DFT results

| crystal | space group | system | method | remark | result |
|---|---|---|---|---|---|
| Ni-Bi compound NiBi2 | C2/m | at p = 0.5 GPa | DFT-LDA | - | density of states N(E) averaged over approximately EF ± 0.2 eV 0.472 states/eV per atom |
| Pd2CaPGe | I4mm | - | rev-vdW-DF2 | - | density of states N(E) averaged over approximately EF ± 0.2 eV 0.473 states/eV per atom |
| LaAuIn2Si | Imm2 | - | DFT-LDA | - | density of states N(E) averaged over approximately EF ± 0.2 eV 0.306 states/eV per atom |
| LaPd5P (lanthanum palladium phosphide) | P4/mmm | - | BEEF-vdW | - | density of states N(E) averaged over approximately EF ± 0.2 eV 0.444 states/eV per atom |
| SrMn2C2 (strontium manganese carbide) | I4/mmm | - | DFT (PBEsol) | doubtful: it relaxed to a cell whose proportions differ from the given one's by over 8% | density of states N(E) averaged over approximately EF ± 0.2 eV 0.703 states/eV per atom; degree of spin polarisation around EF -10.31 %; G_VRH 66.65 GPa; E_VRH 167.6 GPa; elastic modulus C11 290.0 GPa; elastic modulus C12 67.91 GPa |
| PdNO2F6 | Cmmm | at p = 1.5 GPa | r²SCAN+D3(BJ) | - | density of states N(E) averaged over approximately EF ± 0.2 eV 0.501 states/eV per atom; degree of spin polarisation around EF -92.19 %; maximum local spin moment 0.375 Bohr magnetons |
| 4H-Cu | - | - | DFT-LDA | - | density of states N(E) averaged over approximately EF ± 0.2 eV 0.303 states/eV per atom; E − E_fcc 2.68 meV per atom |
| In2B3P4As | R3m | - | DFT (PBEsol) | - | density of states N(E) averaged over approximately EF ± 0.2 eV 0.177 states/eV per atom |